Computed values

r²SCAN gives Ca2Zn3AlGe4 in P-4m2 a modulus of rigidity (G) of 27.1 GPa, a Young's modulus of 71.8 GPa, a Poisson's ratio of 0.32, a crystallographic density Dx of 5.05 g/cm³, an incompressibility K of 67.6 GPa and a universal anisotropy factor AU of 2.3. r²SCAN gives AuMg4Ca in Pmma a main component Vzz of the EFG tensor at Ca of 1.86 ×10²¹ V/m², a calcium electric field gradient (EFG) asymmetry parameter of 0.71, a Ca NQCC (absolute value) of 1.83 MHz and a position of the highest-frequency peak in the calcium NQR spectrum of 0.371 MHz. r²SCAN gives HfCa2S4 in Cmmm a modulus of rigidity (G) of 33.6 GPa, a Young's modulus of 81.9 GPa, a Poisson's ratio of 0.22, a crystallographic density Dx of 3.69 g/cm³, an incompressibility K of 48.1 GPa and a universal anisotropy factor AU of 0.23. r²SCAN gives Cu3Mg2Sc in P4/mmm a dNN(Mg–Cu) of 2.73 Å and a dNN(Sc–Cu) of 2.77 Å. r2SCAN+U gives BiMoO4 in Pnc2 an O 2p orbital occupancy per atom of 4.9 and an occupied O 2p band centre relative to the VBM of -4.26 eV. r2SCAN + spin-orbit coupling gives C4H7NO6 in P21/c a spin-splitting energy ΔE (VB) of 0.00 meV, a valence-band spin-splitting coefficient α of 0.00 eV Å, a conduction-band spin splitting of 0.00 meV and a spin-splitting parameter α of the conduction band of 0.00 eV Å. r²SCAN predicts that CuIr5Mg2B2 in P4/mbm has a real dielectric function ε1(633 nm) of -2.9 and an absorptive part ε2 of the complex permittivity for 633 nm light of 14. r2SCAN+U shifted to the HSE06 gap gives trigonal weberite GaMnNa2F7 an energy at which direct absorption first reaches 1 per micrometre of 5.84 eV, a theoretical E_onset − Eg of 1.21 eV, an energy at which direct absorption first reaches 10 per micrometre of 8.48 eV, an α_dir(589 nm) of 0.00 per μm and a theoretical maximum power conversion efficiency of a 0.5 μm thick solar cell from direct absorption of 0.0 %. r²SCAN gives Zr2FePdBi2 in I-42d a Zr 4d orbital occupancy per atom of 3.1, an occupied Zr 4d band centre relative to the VBM of -1.99 eV, a Fe 3d orbital occupancy per atom of 7.1, an occupied Fe 3d band centre relative to the VBM of -0.94 eV, a Pd 4d orbital occupancy per atom of 9.2 and an occupied Pd 4d band centre relative to the VBM of -4.03 eV. r²SCAN predicts that V2Bi4O11 in P21/c has a main component Vzz of the EFG tensor at V of 6.02 ×10²¹ V/m², a vanadium electric field gradient (EFG) asymmetry parameter of 0.63, a V NQCC (absolute value) of 7.57 MHz and a position of the highest-frequency peak in the vanadium NQR spectrum of 1.55 MHz. r2SCAN+rVV10 gives C7H4N2O2 in P212121 a theoretical energy gap of 2.96 eV. r²SCAN predicts that Zn2Au4Ca2Ba3 in P-3m1 has an average Bader volume per Ba atom of 28.8 Å³, an average Bader volume per Ca atom of 17.6 Å³, an average Bader volume per Au atom of 41.7 Å³ and an average Bader volume per Zn atom of 22.6 Å³. r²SCAN predicts that InCoMg in Pmmm has an atomic volume of 19.1 Å^3/atom. r2SCAN shifted to the HSE06 gap predicts that FeSrN2 in P-1 has a theoretical E_onset − Eg of 0.07 eV, an energy at which direct absorption first reaches 10 per micrometre of 1.33 eV, an α_dir(589 nm) of 43 per μm and a theoretical maximum power conversion efficiency of a 0.5 μm thick solar cell from direct absorption of 29.8 %. r²SCAN predicts that InGaF6 in P-31c has a dNN(Ga–F) of 1.89 Å and a dNN(In–F) of 2.08 Å. r2SCAN+U gives inverse spinel nickel cobalt oxide in Imma a dNN(Co–O) of 1.91 Å and a dNN(Ni–O) of 1.93 Å.